DFT results

Crystal; System; Method; Remark; Result
SiOCH model surface of methylated a-SiO2 (2.8 Si-CH3/nm², 1.4 OH/nm²); "pentakis(dimethylamido)tantalum adsorbed on a full inhibitor layer of bis(dimethylamino)dimethylsilane (bound by SiMe2(NMe2)2 + H* → SiC4H12N* + C2H7N; 0.7 per nm²), 1.45 nm² cell"; transition-state theory on r2SCAN+rVV10; "not checked against measurements; one patch of a glass that a learned potential made; the slab may have a lower form; with estimated vibrations"; base-10 logarithm of the rate constant for desorption of the intact molecule in s⁻¹ at 150 °C 12.1
bare molybdenum(110); "Mo(CO)6 adsorbed on a full inhibitor layer of HCOOH (bound by HCOOH → CHO2* + ½ H2; 7.2 per nm²), 1.54 nm² cell"; transition-state theory on optB88-vdW//r2SCAN+rVV10; "not checked against measurements; with estimated vibrations"; "base-10 logarithm of the rate constant for desorption of the intact molecule in s⁻¹ at 150 °C 12.0; base-10 logarithm of the rate constant for desorption of the intact molecule in s⁻¹ at 250 °C 12.9"
amorphous Al2O3 surface with an OH density of 7.2 nm⁻²; "MoO2Cl2 adsorbed on a full inhibitor layer of hexanethiol (bound by HexSH + OH* → C6H13S* + H2O; 4.5 per nm²), less one molecule per cell,, 1.11 nm² cell"; transition-state theory on HSE06-D3(BJ)//r2SCAN+rVV10; "not checked against measurements; one patch of a glass that a learned potential made; the slab has a lower form; with estimated vibrations"; "base-10 logarithm of the rate constant for desorption of the intact molecule in s⁻¹ at 250 °C 11.5; base-10 logarithm of the rate constant for desorption of the intact molecule in s⁻¹ at 400 °C 12.6"
bare Ru(0001); "tricarbonyl(trimethylenemethane)ruthenium adsorbed on a full inhibitor layer of bis(dimethylamino)dimethylsilane (bound by SiMe2(NMe2)2 → SiC6H17N2* + ½ H2; 1.9 per nm²), 1.57 nm² cell"; transition-state theory on r2SCAN+rVV10; "not checked against measurements; with estimated vibrations"; base-10 logarithm of the rate constant for desorption of the intact molecule in s⁻¹ at 150 °C 12.9
bare tungsten(110); "tetrakis(ethylmethylamido)hafnium adsorbed on a full inhibitor layer of pyridine (bound by pyridine → C5H4N* + ½ H2; 4.7 per nm²), 1.48 nm² cell"; transition-state theory on r2SCAN+rVV10; "not checked against measurements; with estimated vibrations"; base-10 logarithm of the rate constant for desorption of the intact molecule in s⁻¹ at 150 °C 12.9
amorphous HfO2 surface with an OH density of 6.7 nm⁻²; "tetrakis(dimethylamido)hafnium adsorbed on a full inhibitor layer of acetylacetone (enol) (bound by Hacac + OH* → C5H7O2* + H2O; 3.3 per nm²), 1.19 nm² cell"; transition-state theory on HSE06-D3(BJ)//r2SCAN+rVV10; "not checked against measurements; one patch of a glass that a learned potential made; with estimated vibrations"; "base-10 logarithm of the rate constant for desorption of the intact molecule in s⁻¹ at 150 °C 10.8; base-10 logarithm of the rate constant for desorption of the intact molecule in s⁻¹ at 250 °C 12.4"
NH2/NH-terminated amorphous Si3N4 (4.3 NH2/nm², 4.3 NH/nm²); (tert-butyl)(dimethylamino)dimethylsilane adsorbed, 1.16 nm² cell; transition-state theory on rev-vdW-DF2//r2SCAN+rVV10; "not checked against measurements; one patch of a glass that a learned potential made; the slab has a lower form"; base-10 logarithm of the rate constant for desorption of the intact molecule in s⁻¹ at 150 °C 12.3
bare TiN(100) slab; "tricarbonyl(1,3-cyclohexadiene)ruthenium adsorbed on a full inhibitor layer of pyridine (bound by pyridine → C5H4N* + ½ H2; 4.5 per nm²), less one molecule per cell,, 1.78 nm² cell"; transition-state theory on r2SCAN+rVV10; "not checked against measurements; with estimated vibrations"; base-10 logarithm of the rate constant for desorption of the intact molecule in s⁻¹ at 150 °C 12.6